{"formula": "hydroxylated m-HfO₂(-111) with terminal and bridging OH coverages of 2.3 and 2.3 nm⁻²", "case": "F atom (bonded to C; one of 6 alike) of intact adsorbed octafluorocyclobutane, adsorbate coverage of 0.76 per nm²", "xc": "PBEsol ΔSCF on r2SCAN+rVV10 geometries", "remark": "its lab check passed, but had no case like this", "EB(F 1s) (adsorbate-free surface E_vac = 0, calibrated to one experimental line) [eV]": 694.21}
{"formula": "elementary step BF₂* + * → BF* + F* on Rh(211)", "xc": "rev-vdW-DF2", "dTS(B-F), breaking bond [Å]": 1.98, "imaginary frequency of the transition state (magnitude, rigid slab) [1/cm]": 335, "net atomic Bader charges summed over the adsorbate in the transition state [e]": -0.32, "ΔZPE‡ (forward) [eV]": -0.04}